First-principles data

Within r2SCAN, an O atom (bonded to 1 In, 1 Ga and 1 Zn; to 1 In, 1 Ga and 2 Zn without the defect; 2.85 Å from the defect) at an O vacancy holding one H (charge -1; as H on metal; the missing O was bonded to 1 In and 2 Zn; nearest metals Zn at 1.2 Å, In at 1.9 Å, Zn at 2.1 Å, Ga at 3.1 Å and Zn at 3.7 Å) in amorphous InGaZnO4 of low density (5.53 g/cm³) (remark: not checked against measurements; a learned potential made the glass; metals trap two of the electrons, and in HSE06 such forms are almost never as stable as charge +1; includes a lasting rearrangement of the glass; without the cell's charged background, about 0.2 eV higher per unit of positive charge; with the core hole its sign may differ) is found to have an O 1s XPS binding energy shift (initial-state approximation) referenced to the mean of all O sites in the defect-free film of 0.38 eV and an initial-state contribution to the O 1s binding energy shift, referenced to the same atom with no defect present of 0.11 eV.